Calculated properties

Calculations on the reaction O-H* + Mo(C6H6)2 → O-Mo(C6H6)(C6H6·H)* at a full inhibitor layer of bis(dimethylamino)dimethylsilane (bound by SiMe2(NMe2)2 + H* → SiC4H12N* + C2H7N; 2.1 per nm²), less one molecule per cell, on amorphous SiO2 with 4.1 OH per nm² (1.45 nm² cell, gas at 10 Pa) with transition-state theory on HSE06-D3(BJ)//r2SCAN+rVV10 (remark: not checked against measurements; a spectator ligand has slipped on or left its metal; one patch of a glass that a learned potential made; the reference layer relaxed to a lower form; the slab has a lower form; with estimated vibrations) yield an Arrhenius activation energy for reaction from the adsorbed state (250 °C) of 2.04 eV, a decadic logarithm of the rate coefficient in s⁻¹ for reaction out of the adsorbed state at 250 °C of -7.7 and a log10 of the back-reaction rate constant in s⁻¹ at 250 °C of -1.2.
Calculations on the reaction HfCp(NMe2)3 → C11H22HfN3* + H* (by C-H scission; HfCp(NMe2)3 = (cyclopentadienyl)tris(dimethylamido)hafnium) at a full inhibitor layer of butanoic acid (bound by nPrCOOH → C4H7O* + O* + ½ H2; 4.0 per nm²) on pristine W(110) (supercell area 1.48 nm², p_gas = 10 Pa) with transition-state theory on optB88-vdW//r2SCAN+rVV10 (remark: not checked against measurements; with estimated vibrations) yield an Arrhenius activation energy for reaction from the adsorbed state (250 °C) of 0.88 eV, a decadic logarithm of the rate coefficient in s⁻¹ for reaction out of the adsorbed state at 250 °C of -0.3 and a decadic logarithm of the reaction probability per incident molecule at 250 °C of -7.7.
With transition-state theory on ωB97M-V//r2SCAN+rVV10, we obtain for the reaction MoO2(acac)* + H2 → MoHO2* + Hacac on β-Si3N4(0001) with 6.0 OH and 6.0 NH per nm², carrying the product of O-H* + MoO2(acac)2 → O-MoO2(acac)* + Hacac (supercell area 1.50 nm², p_gas = 10 Pa) (remark: not checked against measurements; the slab has a lower form) an Arrhenius activation energy for reaction from the adsorbed state (250 °C) of 1.39 eV, a decadic logarithm of the rate coefficient in s⁻¹ for reaction out of the adsorbed state at 250 °C of -3.8, a log10 of the back-reaction rate constant in s⁻¹ at 250 °C of 9.2, an Arrhenius-form activation energy for release of the gaseous product from the surface at 250 °C of 0.70 eV, a log10 k in s⁻¹ for the product desorption step at 250 °C of 11.5 and a decadic logarithm of the reaction probability per incident molecule at 250 °C of -16.4.
With transition-state theory on rev-vdW-DF2//r2SCAN+rVV10, we obtain for the reaction MoO2Cl2 → MoO2Cl* + Cl* at a full inhibitor layer of (dimethylamino)trimethylsilane (bound by SiMe3(NMe2) → SiC4H12N* + CH3*; 0.9 per nm²) on amorphous Al2O3 with no terminating surface groups (supercell area 1.11 nm², p_gas = 10 Pa) (remark: not checked against measurements; one patch of a glass that a learned potential made; with estimated vibrations) an Arrhenius activation energy for reaction from the adsorbed state (400 °C) of 1.29 eV, a decadic logarithm of the rate coefficient in s⁻¹ for reaction out of the adsorbed state at 400 °C of 3.5, a log10 of the back-reaction rate constant in s⁻¹ at 400 °C of 7.6 and a log₁₀ of the forward reaction rate per surface site (s⁻¹) at 400 °C, back reaction ignored of -0.3.
With transition-state theory on rev-vdW-DF2//r2SCAN+rVV10, we obtain for the reaction Hf(OtBu)4 → C16H35HfO4* + H* (by C-H scission; Hf(OtBu)4 = tetrakis(tert-butoxo)hafnium) at a full inhibitor layer of trimethoxy(propyl)silane (bound by Si(nPr)(OMe)3 → SiC6H15O3* + ½ H2; 1.9 per nm²) on pristine Ru(0001) (supercell area 1.57 nm², p_gas = 10 Pa) (remark: not checked against measurements; an unconfirmed saddle; the inhibitors move aside, over an unknown barrier; with estimated vibrations) an Arrhenius activation energy for reaction from the adsorbed state (250 °C) of 1.29 eV, a decadic logarithm of the rate coefficient in s⁻¹ for reaction out of the adsorbed state at 250 °C of -1.1, a log10 of the back-reaction rate constant in s⁻¹ at 250 °C of 7.2 and a decadic logarithm of the reaction probability per incident molecule at 250 °C of -15.1.
With transition-state theory on r2SCAN+rVV10, we obtain for the reaction MoOF4 → MoOF3* + F* on clean TiN(100) (supercell area 1.16 nm², p_gas = 10 Pa) (remark: this method missed its lab check on sticking probabilities) an Arrhenius activation energy for reaction from the adsorbed state (250 °C) of 1.21 eV, a log10 of the pre-exponential factor for the reaction from the adsorbed state in s⁻¹ at 250 °C of 12.5, a decadic logarithm of the rate coefficient in s⁻¹ for reaction out of the adsorbed state at 250 °C of 0.9, a log10 of the back-reaction rate constant in s⁻¹ at 250 °C of -0.7 and a log₁₀ of the forward reaction rate per surface site (s⁻¹) at 250 °C, back reaction ignored of 0.9.